{"compound": "Sc3HfSn2C2", "space_group": "#156", "method": "PBEsol", "lowest optical phonon frequency at Γ (imaginary shown as negative) [cm^-1]": 60.10}
{"compound": "NbMnAs", "space_group": "P-62m", "system": "neutral Mn vacancy, 27-atom cell", "method": "PBEsol+DMFT", "remark": "not the ground state", "largest long-lived d-shell local moment in the paramagnetic state [Bohr magnetons]": 2.538, "largest unscreened (instantaneous) d-shell local moment [Bohr magnetons]": 2.963}
{"compound": "Cs5KH4F2", "space_group": "C2/m", "method": "r2SCAN+D3(BJ)-ATM+SOC", "remark": "doubtful", "effective mass of electrons [m_0]": 0.71}
{"compound": "GaVO4", "space_group": "#12", "method": "PBEsol", "hole conductivity effective mass (directional harmonic mean) [m_0]": 2.182, "Voigt–Reuss–Hill shear modulus [GPa]": 61.30, "Hill-averaged Young's modulus [GPa]": 163.0, "Poisson's ratio (Voigt–Reuss–Hill average)": 0.329, "isotropic aggregate VP [km s⁻¹]": 7.301}
{"compound": "In3GaSe2S2", "space_group": "#156", "system": "Sn atom occupying an In lattice site (site 4 of 6), substitution level 1/18", "method": "r2SCAN+D3(BJ)-ATM", "remark": "doubtful", "total magnetization of the cell [Bohr magnetons]": 0.333, "maximum site-projected spin moment [Bohr magnetons]": 0.050}
{"compound": "(0 0 1)-oriented BiInS3 surface", "space_group": "#62", "system": "d_slab = 13.0 Å", "method": "HISS", "remark": "doubtful: it includes the strain energy of another functional's geometry", "γ_surf [J m⁻²]": 0.10}
{"compound": "CsPdBr3", "space_group": "C2/m", "system": "(010) surface, 10.7 Å film", "method": "rev-vdW-DF2", "remark": "doubtful: it includes the strain energy of another functional's geometry", "γ_surf [J m⁻²]": 0.13}
{"compound": "Ra2PbTeO6", "space_group": "Fm-3m", "system": "(110) surface, 9.2 Å film", "method": "r2SCAN+rVV10", "γ_surf [J m⁻²]": 0.96}
{"compound": "(10-11)-oriented Au3AgSn3 surface", "space_group": "#148", "system": "d_slab = 12.9 Å", "method": "PBEsol", "calculated band gap [eV]": 0.00}
{"compound": "Sc8P3S4", "space_group": "#12", "system": "neutral P vacancy (site 2 of 2), 30-atom simulation cell", "method": "r2SCAN", "near-Fermi-level density of states (DOS, window half-width ≈ 0.4 eV) [states/eV per atom]": 0.453}
{"compound": "VSn4S3Se7", "space_group": "#156", "system": "Sb atom occupying a Sn lattice site (site 2 of 4), substitution level 1/12", "method": "HSE06+D3(BJ)", "near-Fermi-level density of states (DOS, window half-width ≈ 0.4 eV) [states/eV per atom]": 0.130, "spin polarisation in the vicinity of the Fermi level [%]": 34.96, "maximum site-projected spin moment [Bohr magnetons]": 1.837}
{"compound": "(0 0 1)-oriented Nb2W2Mo3 surface", "space_group": "#12", "system": "d_slab = 14.1 Å", "method": "PBEsol", "workfunction [eV]": 3.91}